Calculated properties

polar orthorhombic (Pca21) ZrO2 with Y on 12.5% of the cation sites and Mo on 6.25% of the cation sites, zero stress, single Zr26Y4Mo2O64 SQS cell, homogeneous polarization switching with polar and spacer layers interchanged by r2SCAN meta-GGA (remark: not checked against measurements) => barrier height for polarization switching 13.8 meV per formula unit, end-point energy difference of the switching path (final minus initial) at fixed dopant arrangement 3.5 meV per formula unit, spontaneous polarization P_s (half the switched charge along c) 43.7 μC cm⁻²
Pca2₁ ZrO2 with 6.25% Nd on cation sites, compensated by vacancies on 1.56% of O sites, stress-free, single Zr30Nd2O63 special quasirandom structure, lowest-barrier path found without constraints for polarization reversal in 32 formula units by HSE06 on r2SCAN+rVV10 geometries (remark: not checked against measurements) => barrier height for polarization switching 26.7 meV per formula unit
Pca2₁ ZrO2 with 6.25% Al on cation sites, compensated by vacancies on 1.56% of O sites, (001) film, biaxial strain ε = -2%, one Zr30Al2O63 quasirandom cell, lowest-lying unconstrained +P to −P path found, 32 f.u. by HSE06 on r2SCAN+rVV10 geometries (remark: not checked against measurements) => barrier height for polarization switching 32.1 meV per formula unit
Pca2₁ ZrO2 with 3.12% Sr on cation sites, compensated by vacancies on 1.56% of O sites, (001) film, biaxial strain ε = +1%, one Zr31SrO63 quasirandom cell, lowest-lying unconstrained +P to −P path found, 32 f.u. by HSE06 on r2SCAN+rVV10 geometries (remark: not checked against measurements) => barrier height for polarization switching 18.6 meV per formula unit
polar orthorhombic (Pca21) Hf0.5Zr0.5O2 with Ti on 6.25% of the cation sites, (001) film at -3% biaxial strain, one quasi-random Hf15Zr15Ti2O64 cell, uniform polarization reversal with the polar and spacer layers swapping roles by DFT-LDA (remark: not checked against measurements) => barrier height for polarization switching 61.5 meV per formula unit, end-point energy difference of the switching path (final minus initial) at fixed dopant arrangement 0.1 meV per formula unit, spontaneous polarization P_s (half the switched charge along c) 66.5 μC cm⁻²
Li and V co-doped wurtzite AlN (4.17% and 4.17% of cation sites, respectively), zero stress, one Al44Li2V2N48 SQS supercell, coherent switching path through the planar layered-hexagonal structure by r2SCAN meta-GGA (remark: not checked against measurements) => barrier height for polarization switching 176.8 meV per formula unit, end-point energy difference of the switching path (final minus initial) at fixed dopant arrangement 5.0 meV per formula unit, spontaneous polarization P_s (half the switched charge along c) 133.6 μC cm⁻²
wurtzite Zn0.67Mg0.33O with 16.7% Be on the cation sublattice, zero stress, one Zn24Mg16Be8O48 SQS supercell, coherent switching path through the planar layered-hexagonal structure by DFT (PBEsol) (remark: not checked against measurements) => barrier height for polarization switching 104.4 meV per formula unit, end-point energy difference of the switching path (final minus initial) at fixed dopant arrangement -0.5 meV per formula unit, spontaneous polarization P_s (half the switched charge along c) 86.5 μC cm⁻²
Pca2₁ Hf0.5Zr0.5O2 with 6.25% Y on cation sites, compensated by vacancies on 1.56% of O sites, film orientation (111), biaxial strain -3%, one Hf15Zr15Y2O63 SQS, switching path: uniform, via Pbcm, oxygen through the cation planes by DFT-LDA (remark: not checked against measurements) => barrier height for polarization switching 122.9 meV per formula unit, end-point energy difference of the switching path (final minus initial) at fixed dopant arrangement 12.3 meV per formula unit, spontaneous polarization P_s (half the switched charge along c) 66.4 μC cm⁻²